* Heusler GaNi2Sc: DFT (PBEsol) density of states within about 0.2 eV of the Fermi energy 0.596 states/eV per atom, average v_F 4.753 10⁵ m/s
* Ta3TiC2Sn2(11-20) surface (P3m1, No. 156), 8.0 Å thick film: DFT (r2SCAN) ⟨d_NN⟩ 2.304 Å, slab thickness d between the centres of the outermost atoms 6.976 Å, shortest interatomic distance 2.068 Å